DFT results

Y3Zn11 in Immm, r2SCAN structure, axes a < b < c by PBEsol + Boltzmann transport with a constant relaxation time (remark: the same calculation in r2SCAN missed its lab check on Hall coefficients for a constant mean free path; a component's sign depends on the scattering that is assumed) => low-field ordinary Hall constant at 295 K for a field applied along the a direction (positive if hole-like) 2.04 ×10⁻¹⁰ m³/C, ordinary Hall effect (OHE) coefficient in a weak b-axis magnetic field at 295 K (negative for electrons) 0.371 ×10⁻¹⁰ m³/C, ordinary Hall coefficient R0 in the low-field limit (T = 295 K, H ∥ c, negative for electrons) 2.46 ×10⁻¹⁰ m³/C, ordinary RH at 295 K (low-field limit, directional average, negative if electron-like) 1.62 ×10⁻¹⁰ m³/C
full-Heusler ScPd2Sn, geometry optimized at the r²SCAN level by r²SCAN + Boltzmann transport with a constant mean free path (remark: this method missed its lab check) => initial slope dρ_H/dB of the ordinary Hall resistivity at 295 K (negative if electron-like) 3.83 ×10⁻¹⁰ m³/C
YPdIn in P-62m, #189, geometry optimized at the r²SCAN level by r²SCAN+SOC + Boltzmann transport with a constant relaxation time (remark: the same calculation in r2SCAN missed its lab check on Hall coefficients for a constant mean free path; may not be converged; so anisotropic that a polycrystal's value can lie far from the mean) => low-field ordinary Hall constant at 295 K for a field applied along the a direction (positive if hole-like) 1.97 ×10⁻¹⁰ m³/C, ordinary Hall coefficient R0 in the low-field limit (T = 295 K, H ∥ c, negative for electrons) 14.9 ×10⁻¹⁰ m³/C, ordinary RH at 295 K (low-field limit, directional average, negative if electron-like) 6.29 ×10⁻¹⁰ m³/C
Zr2PdSb3 in P-4m2, #115, geometry optimized at the r²SCAN level by PBEsol + Boltzmann transport with a constant mean free path (remark: the same calculation in r2SCAN missed its lab check; a component's sign depends on the scattering that is assumed; so anisotropic that a polycrystal's value can lie far from the mean) => low-field ordinary Hall constant at 295 K for a field applied along the a direction (positive if hole-like) 5.21 ×10⁻¹⁰ m³/C, ordinary Hall coefficient R0 in the low-field limit (T = 295 K, H ∥ c, negative for electrons) 0.207 ×10⁻¹⁰ m³/C, ordinary RH at 295 K (low-field limit, directional average, negative if electron-like) 3.54 ×10⁻¹⁰ m³/C
L12 Ni3Ge, geometry optimized at the r²SCAN level by HSE06 + Boltzmann transport with a constant relaxation time (remark: the same calculation in r2SCAN missed its lab check on Hall coefficients for a constant mean free path; the mean Hall coefficient's sign depends on the scattering that is assumed) => initial slope dρ_H/dB of the ordinary Hall resistivity at 295 K (negative if electron-like) -18.1 ×10⁻¹⁰ m³/C
HfRhSn in P-62m, #189, geometry optimized at the r²SCAN level by r²SCAN + Boltzmann transport with a constant mean free path (remark: this method missed its lab check; so anisotropic that a polycrystal's value can lie far from the mean; numerically unsure, as it hardly conducts in one direction) => low-field ordinary Hall constant at 295 K for a field applied along the a direction (positive if hole-like) 4.89 ×10⁻¹⁰ m³/C, ordinary Hall coefficient R0 in the low-field limit (T = 295 K, H ∥ c, negative for electrons) -150 ×10⁻¹⁰ m³/C, ordinary RH at 295 K (low-field limit, directional average, negative if electron-like) -46.7 ×10⁻¹⁰ m³/C
δ-TaN in Fm-3m, r2SCAN structure by r²SCAN + Boltzmann transport with a constant mean free path (remark: this method missed its lab check; the lattice has imaginary phonons at 295 K in one or more functionals) => initial slope dρ_H/dB of the ordinary Hall resistivity at 295 K (negative if electron-like) -0.457 ×10⁻¹⁰ m³/C
YIrSi in Pnma, #62, r2SCAN-optimized geometry with lattice parameters b < a < c by r²SCAN + Boltzmann transport with a constant relaxation time (remark: this method missed its lab check on Hall coefficients for a constant mean free path; the mean Hall coefficient's sign depends on the scattering that is assumed) => low-field ordinary Hall constant at 295 K for a field applied along the a direction (positive if hole-like) 2.89 ×10⁻¹⁰ m³/C, ordinary Hall effect (OHE) coefficient in a weak b-axis magnetic field at 295 K (negative for electrons) 1.64 ×10⁻¹⁰ m³/C, ordinary Hall coefficient R0 in the low-field limit (T = 295 K, H ∥ c, negative for electrons) -3.17 ×10⁻¹⁰ m³/C, ordinary RH at 295 K (low-field limit, directional average, negative if electron-like) 0.452 ×10⁻¹⁰ m³/C
Pd3In in Pm-3m, #221, geometry optimized at the r²SCAN level by r²SCAN+SOC + Boltzmann transport with a constant relaxation time (remark: the same calculation in r2SCAN missed its lab check on Hall coefficients for a constant mean free path; the mean Hall coefficient's sign depends on the scattering that is assumed) => initial slope dρ_H/dB of the ordinary Hall resistivity at 295 K (negative if electron-like) -0.784 ×10⁻¹⁰ m³/C
BaNb4O6 in P4/mmm, #123, geometry optimized at the r²SCAN level by r²SCAN + Boltzmann transport with a constant relaxation time (remark: this method missed its lab check on Hall coefficients for a constant mean free path) => low-field ordinary Hall constant at 295 K for a field applied along the a direction (positive if hole-like) -3.01 ×10⁻¹⁰ m³/C, ordinary Hall coefficient R0 in the low-field limit (T = 295 K, H ∥ c, negative for electrons) -0.246 ×10⁻¹⁰ m³/C, ordinary RH at 295 K (low-field limit, directional average, negative if electron-like) -2.09 ×10⁻¹⁰ m³/C
ZrRuAs in P-62m, r2SCAN structure by r²SCAN+SOC + Boltzmann transport with a constant relaxation time (remark: the same calculation in r2SCAN missed its lab check on Hall coefficients for a constant mean free path; so anisotropic that a polycrystal's value can lie far from the mean) => low-field ordinary Hall constant at 295 K for a field applied along the a direction (positive if hole-like) -1.38 ×10⁻¹⁰ m³/C, ordinary Hall coefficient R0 in the low-field limit (T = 295 K, H ∥ c, negative for electrons) 20.6 ×10⁻¹⁰ m³/C, ordinary RH at 295 K (low-field limit, directional average, negative if electron-like) 5.96 ×10⁻¹⁰ m³/C
monoclinic TaS3 in P21/m, #11, r2SCAN-optimized geometry with lattice parameters b < a < c by r²SCAN+SOC + Boltzmann transport with a constant relaxation time (remark: the same calculation in r2SCAN missed its lab check on Hall coefficients for a constant mean free path; without dispersion, so weakly bound layers or chains may lie too far apart; a component's sign depends on the scattering that is assumed; so anisotropic that a polycrystal's value can lie far from the mean; numerically unsure, as it hardly conducts in one direction) => ordinary RH at 295 K (low-field limit, directional average, negative if electron-like) -18.0 ×10⁻¹⁰ m³/C